formula	symmetry	system	method	remark	result
zinc blende gallium phosphide	F-43m, #216	pair made of a nitrogen-for-phosphorus substitution and the hydrogen interstitial	HSE06	-	binding energy (positive if they attract) (N_P(0) + H_i(+1) → N_P–H_i(+1)) 1.14 eV; binding energy (positive if they attract) (N_P(0) + H_i(0) → N_P–H_i(0)) 1.42 eV; binding energy (positive if they attract) (N_P(0) + H_i(-1) → N_P–H_i(-1)) 0.55 eV
4H-silicon carbide	-	pair made of a boron-for-carbon substitution and a nitrogen-for-carbon substitution	HSE06	-	binding energy (positive if they attract) (Fermi level at the valence band's top) 0.03 eV; binding energy (positive if they attract) (Fermi level at mid-gap) 0.52 eV; binding energy (positive if they attract) (Fermi level at the conduction band's bottom) 0.52 eV; binding energy (positive if they attract) (between neutral defects) 3.07 eV
diamond cubic Si	Fd-3m	vacancy of Si next to interstitial O	r²SCAN	-	binding energy (positive if they attract) (v_Si(+1) + O_i(0) → v_Si–O_i(+1)) 1.71 eV; binding energy (positive if they attract) (v_Si(0) + O_i(0) → v_Si–O_i(0)) 1.87 eV; binding energy (positive if they attract) (v_Si(-1) + O_i(0) → v_Si–O_i(-1)) 1.71 eV
HfZrO4	Pc	Ta on Hf's site next to a vacancy of Hf, an ordered alloy	r²SCAN	the host may rearrange around Ta_Hf–v_Hf(+1); v_Hf(0) can rearrange into a lower defect; the host may rearrange around v_Hf(0); v_Hf can rearrange into a lower defect	binding energy (positive if they attract) (Ta_Hf(+1) + v_Hf(0) → Ta_Hf–v_Hf(+1)) 0.33 eV
o-hafnium oxide	Pca2<sub>1</sub>, #29	pair made of a zirconium-for-hafnium substitution and the hydrogen interstitial	r²SCAN	-	binding energy (positive if they attract) (Zr_Hf(0) + H_i(+1) → Zr_Hf–H_i(+1)) 0.00 eV; binding energy (positive if they attract) (Zr_Hf(0) + H_i(-1) → Zr_Hf–H_i(-1)) 0.07 eV
wurtzite GaN	P63mc	Fe on Ga's site next to a vacancy of Ga	HSE06	-	binding energy (positive if they attract) (Fermi level at the valence band's top) 0.22 eV; binding energy (positive if they attract) (Fermi level at mid-gap) 0.21 eV; binding energy (positive if they attract) (Fermi level at the conduction band's bottom) -0.21 eV; binding energy (positive if they attract) (between neutral defects) 0.22 eV
corundum (alumina)	-	pair made of a gallium-for-aluminum substitution and a magnesium-for-aluminum substitution	r²SCAN	-	binding energy (positive if they attract) (Ga_Al(0) + Mg_Al(0) → Ga_Al–Mg_Al(0)) 0.01 eV; binding energy (positive if they attract) (Ga_Al(0) + Mg_Al(-1) → Ga_Al–Mg_Al(-1)) 0.01 eV
wurtzite aluminum nitride	P6<sub>3</sub>mc, #186	pair made of a carbon-for-nitrogen substitution and a lithium-for-aluminum substitution	HSE06	C_N–Li_Al can rearrange into a lower defect	binding energy (positive if they attract) (C_N(0) + Li_Al(-1) → C_N–Li_Al(-1)) 1.18 eV; binding energy (positive if they attract) (C_N(-1) + Li_Al(-1) → C_N–Li_Al(-2)) 0.58 eV; binding energy (positive if they attract) (C_N(-1) + Li_Al(-2) → C_N–Li_Al(-3)) -1.63 eV
diamond-cubic germanium	-	pair made of substitutional arsenic and substitutional antimony	HSE06	-	binding energy (positive if they attract) (Fermi level at the valence band's top) -0.42 eV; binding energy (positive if they attract) (Fermi level at mid-gap) -0.42 eV; binding energy (positive if they attract) (Fermi level at the conduction band's bottom) 0.16 eV; binding energy (positive if they attract) (between neutral defects) 0.16 eV
monoclinic zirconia	-	pair made of a niobium-for-zirconium substitution and a strontium-for-zirconium substitution	HSE06	the host may rearrange around Nb_Zr–Sr_Zr(+2); a lower state of Nb_Zr–Sr_Zr(+2) may be missing; the host may rearrange around Sr_Zr(0)	binding energy (positive if they attract) (Nb_Zr(+1) + Sr_Zr(0) + h⁺ → Nb_Zr–Sr_Zr(+2)) 0.64 eV
C-type scandium oxide	-	pair made of a fluorine-for-oxygen substitution and a fluorine-for-oxygen substitution	r²SCAN	-	binding energy (positive if they attract) (F_O(+1) + F_O(+1) → F_O–F_O(+2)) -0.24 eV; binding energy (positive if they attract) (F_O(0) + F_O(0) → F_O–F_O(0)) 0.15 eV; binding energy (positive if they attract) (F_O(-1) + F_O(0) → F_O–F_O(-1)) 0.22 eV; binding energy (positive if they attract) (F_O(-1) + F_O(-1) → F_O–F_O(-2)) -0.02 eV
monoclinic gallium oxide	-	pair made of a fluorine-for-oxygen substitution and a gallium vacancy defect	HSE06	v_Ga can rearrange into a lower defect	binding energy (positive if they attract) (Fermi level at the conduction band's bottom) 2.12 eV; binding energy (positive if they attract) (between neutral defects) 4.00 eV
zinc blende boron nitride	-	pair made of an oxygen-for-nitrogen substitution and a silicon-for-boron substitution	HSE06	-	binding energy (positive if they attract) (Fermi level at the valence band's top) -0.93 eV; binding energy (positive if they attract) (Fermi level at mid-gap) -0.93 eV; binding energy (positive if they attract) (Fermi level at the conduction band's bottom) 1.90 eV; binding energy (positive if they attract) (between neutral defects) 2.38 eV
rock salt magnesium oxide	-	pair made of a boron-for-magnesium substitution and the hydrogen interstitial	HSE06	-	binding energy (positive if they attract) (B_Mg(+1) + H_i(+1) → B_Mg–H_i(+2)) 1.16 eV; binding energy (positive if they attract) (B_Mg(+1) + H_i(-1) → B_Mg–H_i(0)) 4.21 eV
2H-tungsten disulfide	P6<sub>3</sub>/mmc, #194	pair made of a nitrogen-for-sulfur substitution and a niobium-for-tungsten substitution	HSE06	-	binding energy (positive if they attract) (Fermi level at the valence band's top) 0.20 eV; binding energy (positive if they attract) (Fermi level at mid-gap) -0.58 eV; binding energy (positive if they attract) (Fermi level at the conduction band's bottom) -0.62 eV; binding energy (positive if they attract) (between neutral defects) 0.20 eV
zinc blende gallium antimonide	-	pair made of a beryllium-for-gallium substitution and gallium on the antimony site	HSE06	Ga_Sb(0) may not be converged	binding energy (positive if they attract) (Fermi level at the valence band's top) 0.14 eV; binding energy (positive if they attract) (between neutral defects) 0.14 eV
cuprite (cuprous oxide)	-	pair made of a zinc-for-copper substitution and a zinc-for-copper substitution	HSE06	-	binding energy (positive if they attract) (Zn_Cu(+1) + Zn_Cu(+1) → Zn_Cu–Zn_Cu(+2)) -0.36 eV; binding energy (positive if they attract) (Zn_Cu(0) + Zn_Cu(+1) → Zn_Cu–Zn_Cu(+1)) 0.28 eV; binding energy (positive if they attract) (Zn_Cu(0) + Zn_Cu(0) → Zn_Cu–Zn_Cu(0)) 0.88 eV
InGaZnO4	P2/m	W on In's site next to a vacancy of Ga, an ordered alloy	HSE06	W_In–v_Ga(0) can rearrange into a lower defect; W_In–v_Ga can rearrange into a lower defect; W_In(+3) may not be converged; v_Ga can rearrange into a lower defect	binding energy (positive if they attract) (W_In(+3) + v_Ga(-3) → W_In–v_Ga(0)) 3.10 eV
hexagonal lanthanum oxide	-	pair made of a silicon-for-lanthanum substitution and a zirconium-for-lanthanum substitution	HSE06	-	binding energy (positive if they attract) (Fermi level at mid-gap) 0.30 eV
zincite (zinc oxide)	-	zinc divacancy	HSE06	v_Zn–v_Zn(-4) may not be converged	binding energy (positive if they attract) (v_Zn(-2) + v_Zn(-2) → v_Zn–v_Zn(-4)) -1.41 eV
β-Si3N4	P63/m	Si on N's site next to interstitial H	HSE06	-	binding energy (positive if they attract) (Si_N(+1) + H_i(+1) → Si_N–H_i(+2)) -0.67 eV; binding energy (positive if they attract) (Si_N(-1) + H_i(+1) → Si_N–H_i(0)) 2.24 eV; binding energy (positive if they attract) (Si_N(-1) + H_i(-1) → Si_N–H_i(-2)) -0.07 eV
cubic Y2O3	Ia-3	Ca on Y's site next to Ge on Y's site	HSE06	-	binding energy (positive if they attract) (Ca_Y(0) + Ge_Y(+1) → Ca_Y–Ge_Y(+1)) 0.78 eV; binding energy (positive if they attract) (Ca_Y(-1) + Ge_Y(+1) → Ca_Y–Ge_Y(0)) 0.42 eV; binding energy (positive if they attract) (Ca_Y(-1) + Ge_Y(-1) → Ca_Y–Ge_Y(-2)) -0.18 eV
zinc blende SiGe	-	pair made of a boron-for-silicon substitution and a gallium-for-silicon substitution, chemically ordered alloy	r²SCAN	B_Si–Ga_Si(-2) can rearrange into a lower defect; B_Si(-1) can rearrange into a lower defect	binding energy (positive if they attract) (B_Si(-1) + Ga_Si(-1) → B_Si–Ga_Si(-2)) -0.27 eV
ZrSiO4	I41/amd	N on O's site next to N on O's site	r²SCAN	-	binding energy (positive if they attract) (N_O(0) + N_O(+1) → N_O–N_O(+1)) 2.35 eV; binding energy (positive if they attract) (N_O(0) + N_O(0) → N_O–N_O(0)) 1.19 eV; binding energy (positive if they attract) (N_O(-1) + N_O(-1) → N_O–N_O(-2)) -0.34 eV